crystal & space group & system & functional & result \\
\hline
SrCa3Sb4S8F4 & P1 & - & r2SCAN & bulk modulus K 28 GPa \\
CdPt$_{3}$O$_{7}$(0001) slab & R$\bar{3}$, #148 & - & r2SCAN & IP 6.50 eV \\
MgFe2AlN4 & I-4 & double counting: fixed, bands: r2scan, kelvin: 600, wavelength: 5000 & r2SCAN+DMFT at 600 K with no U on the anions and a fixed double counting & E$_{g}$ from paramagnetic DMFT optics 0.0 eV; DMFT-calculated reflectivity R at λ = 5000 nm 78 %; α(5000 nm) from DMFT 19.0 per μm; ∫σ$_{DMFT}$(ω)dω/∫σ$_{band}$(ω)dω for ħω below 0.5 eV 94 %; flat-surface solar absorptivity calculated by DMFT 51 %; visible light transmittance of a 10 nm metal film (DMFT) 53 % \\
rhombohedral NaSc3S4 & No. 166 & - & r2SCAN+rVV10 & calculated density 3.19 g/cm³; energy above the convex hull of competing phases 5 meV atom⁻¹; cohesive energy E$_{c}$ 5.35 eV per atom; electronic DOS g(E$_{F}$) 0.34 per eV per atom \\
La$_{3}$PS$_{2}$ & Immm, #71 & - & r2SCAN & ΔE$_{f}$ -2.28 eV per atom \\
Na2AuSb & Cmcm & temperature: 300 & r2SCAN+rVV10 & highest principal lattice thermal conductivity (LTC) at 300 K from an r2SCAN phonon BTE calculation 1.15 W/m-K; mean κ$_{lat}$ at 300 K with no phonon–isotope scattering (r2SCAN phonon BTE) 0.93 W/m-K; τ$_{4ph}$⁻¹/τ$_{tot}$⁻¹ for heat-carrying modes (r2SCAN-BTE, T = 300 K) 18.7 %; phonon mean free path at 50% cumulative lattice thermal conductivity at 300 K (BTE, r2SCAN) 15.5 nm; aa component of the lattice thermal conductivity tensor at 300 K (BTE with r2SCAN force constants) 0.88 W/m-K; κ$_{lat}$,b (300 K, BTE, r2SCAN) 0.75 W/m-K \\
LiTi$_{4}$N$_{4}$ & I4/m, #87 & spin-orbit: if heavy & r2SCAN & electrical resistivity due to phonon scattering at 300 K in the direction of highest conductivity (r²SCAN plus any spin-orbit coupling correction) 13.22 uOhm cm; maximum-to-minimum directional resistivity ratio from r2SCAN with any spin-orbit coupling correction 2.32; r2SCAN Ziman electron-phonon resistivity at 77 K, SOC-corrected where applicable 0.86 uOhm cm; r2SCAN phonon-limited temperature coefficient of resistivity α at 300 K with any correction for spin-orbit coupling 0.498 % per K; τ$_{Drude}$ (300 K, r2SCAN, SOC-corrected where applicable) 11.5 fs; plasma frequency (r2SCAN, with any SOC correction) 4.48 eV \\
Cu$_{3}$AgP$_{8}$ & P2$_{1}$, #4 & - & PBEsol & total magnetic moment per atom 0.00 μB/atom \\
C14 SrMg$_{2}$(10$\bar{1}$0) slab & - & - & r2SCAN & surface formation energy 0.59 J/m^2 \\
MoO3 & P63 & - & HSEsol & total magnetic moment per atom 0.00 μB/atom \\
Li$_{2}$PtGe & F$\bar{4}$3m, #216 & spin-orbit: if heavy & the Boltzmann equation for a metal (r2SCAN, scaled by Ziman's formula, with PBEsol's spin-orbit correction) & r2SCAN Ziman electron-phonon resistivity at 77 K, SOC-corrected where applicable 2.41 uOhm cm \\
SrCu2Si2 & I4/mmm & - & r2SCAN with the coupling to phonons & γ (r2SCAN, with SOC correction if any) 4.71 mJ/(mol K²) \\